compound  symmetry  functional  remark  excess enthalpy over a mechanical mixture of Fd-3m CuAl2O4 and Fd-3m CuGa2O4 [meV per atom]
copper aluminum gallium oxide (CuAlGaO4)  Imma  r²SCAN+D3(BJ)-ATM  doubtful: the cell and its end members may not have kept one structure  -12.47